DFT results

Sr2UP3 (strontium uranium phosphide) (C2/m, No. 12) by r²SCAN+rVV10 → volume per atom 26.4 Å³ per atom